DFT results

cubic double perovskite Sr2AlTaO6 | G0W0+BSE | binding energy of the first direct exciton 0.734 eV | refractive index at 589 nm including excitonic effects 2.076
CaGeF4 in Amm2 | HSE06+BSE | binding energy of the first direct exciton 1.375 eV | excitation energy of the lowest-lying bright excitonic state 4.632 eV | refractive index at 589 nm including excitonic effects 1.812
SiS2 in P3_221, #154 | HSE06+BSE | binding energy of the first direct exciton 0.342 eV | refractive index at 589 nm including excitonic effects 2.538
B2ClBr5 in Pm, #6, pressure: 2 GPa | HSE06+BSE | binding energy of the first direct exciton 2.090 eV | excitation energy of the lowest-lying bright excitonic state 4.123 eV | refractive index at 589 nm including excitonic effects 2.015
HgZrF6 in R-3 | HSE06+BSE | binding energy of the first direct exciton 2.652 eV | excitation energy of the lowest-lying bright excitonic state 5.323 eV | refractive index at 589 nm including excitonic effects 1.600
LiAlO2 in I4_1/amd, #141 | G0W0+BSE | binding energy of the first direct exciton 0.733 eV | excitation energy of the lowest-lying bright excitonic state 8.925 eV | refractive index at 589 nm including excitonic effects 1.717 [experiment: LiAlO2 (phase not stated): refractive index 1.606 (at 589 nm, along c)]
BaSrFeTaO6 in F-43m, #216 | HSE06+BSE (remark: not the ground state) | binding energy of the first direct exciton 0.498 eV | refractive index at 589 nm including excitonic effects 2.228
KLi2VO4 in I-42m | HSE06+BSE | binding energy of the first direct exciton 2.526 eV | excitation energy of the lowest-lying bright excitonic state 3.489 eV | refractive index at 589 nm including excitonic effects 1.845
zircon-type LuVO4 in I41/amd | HSE06+BSE (remark: doubtful) | binding energy of the first direct exciton 1.056 eV | refractive index at 589 nm including excitonic effects 2.199
SrCaCl4 in Cmmm | G0W0+BSE | binding energy of the first direct exciton 1.133 eV | excitation energy of the lowest-lying bright excitonic state 7.748 eV | refractive index at 589 nm including excitonic effects 1.666
CaFeBiHfO6 in R3, #146 | HSE06+BSE (remark: not the ground state) | binding energy of the first direct exciton 0.581 eV | excitation energy of the lowest-lying bright excitonic state 2.922 eV | refractive index at 589 nm including excitonic effects 2.368
CsLaTe2O8 in P-3m1, #164 | HSE06+BSE (remark: doubtful) | binding energy of the first direct exciton 2.360 eV | excitation energy of the lowest-lying bright excitonic state 2.482 eV
Ba2GaTaO6 in Fm-3m, #225 | HSE06+BSE | binding energy of the first direct exciton 0.807 eV | refractive index at 589 nm including excitonic effects 2.215
SrO2 in Cmcm, +2.25% uniaxial strain along [001] | G0W0+BSE | binding energy of the first direct exciton 2.500 eV | refractive index at 589 nm including excitonic effects 1.653
AgTaCl6 in R-3 | HSE06+BSE | binding energy of the first direct exciton 0.847 eV | excitation energy of the lowest-lying bright excitonic state 2.711 eV
NaZnAsO4 in I-4, #82, +1% strain applied along the [100] axis | HSE06+BSE | binding energy of the first direct exciton 0.729 eV | excitation energy of the lowest-lying bright excitonic state 4.491 eV | refractive index at 589 nm including excitonic effects 1.781